DFT results

Task: estimate the RPBE result for GaAs (F-43m) (held under 8 GPa hydrostatic compression).
Answer: unit-cell parameter a 5.594 Å
Experimentally, GaAs (zincblende, F-43m) at ambient pressure has a = 5.653 Å (300 K).

Q: What does scalar-relativistic r2SCAN give for the Ar–Ag pair (neutral atoms, isolated) (lowest-lying state found, central collision (b = 0), energy in the centre-of-mass frame) (remark: not checked against measurements)?
A: The r_min at 1 eV is 2.192 Å, the r_min at 3 eV is 1.910 Å, the r_min at 10 eV is 1.613 Å, the r_min at 30 eV is 1.342 Å, the r_min at 100 eV is 1.046 Å and the r_min at 300 eV is 0.809 Å.